crystalline NbW/Al₂O₃
functional: r2SCAN with HSE06 band edges
remark: a learned potential made the glass; doubtful
φ_Bp: 4.232 eV